Simulation summary

Q: What does r2SCAN+rVV10 give for C₁₈H₂₀Cl₆N₂O₂Pt (P-1, No. 2)?
A: The formation energy is -0.3 eV per atom.

Q: What does r2SCAN give for Zr₁₂PdZn₃ (P4/mmm, No. 123)?
A: The permittivity at 633 nm (ε1) is -10 and the permittivity at 633 nm (ε2) is 24.